HSEsol gives K2CaCl4 (C2/m) a computed bandgap of 6.33 eV.

M06-SX predicts that trigonal SrGe$_2$Se$_3$ (P$\bar{3}$m1) has a computed bandgap of 1.60 eV.

SOGGA11-X predicts that Li2PbGeTe4 (I-42m) has a computed bandgap of 2.70 eV.

HSE06 hybrid DFT gives tetragonal BaAu$_2$O$_4$ (I4$_1$/a) a computed bandgap of 3.17 eV.

r²SCANh predicts that In3AlSb4 (Pmm2) has a computed bandgap of 0.94 eV.

HSE06 hybrid DFT gives monoclinic CdGa$_2$Se$_2$Te$_2$ (C2) a computed bandgap of 1.93 eV.

HSE12 gives rhombohedral InGa$_4$P$_2$Bi$_3$ (R3m) a computed bandgap of 0.00 eV.

DFT-LDA predicts that orthorhombic TiTa$_2$Mo (Immm) has a computed bandgap of 0.00 eV.